ordered LiGaSTe0.5Se0.5 (C2, no. 5)
functional: DFT (r2SCAN)
density ρ: 3.825 g cm⁻³
mean NN distance: 2.396 Å
lattice constant a: 12.16 Å
b lattice parameter: 5.735 Å
lattice constant c: 5.972 Å
β (conventional cell): 117.9 deg

WMo3Te8 (Imm2), -1.5% biaxial strain in the (010) plane
functional: rVV10
volume: 26.0 Å³ per atom